First-principles data

PBE0-D3(BJ) run on gas-phase reaction Al(thd)3 → Al(thd)2 + thd, thd: 2,2,6,6-tetramethyl-3,5-heptanedionato finished: d_min(Al-O) to the leaving ligand in the reactant = 1.873 Å, longest Al-O bond length to the leaving ligand in the reactant = 1.880 Å, total Wiberg-Mayer bond order to the leaving ligand = 0.85, Q_Bader(L), L = leaving ligand, reactant geometry = -0.87 e, electronic dissociation energy to unrelaxed fragments = 632 kJ mol⁻¹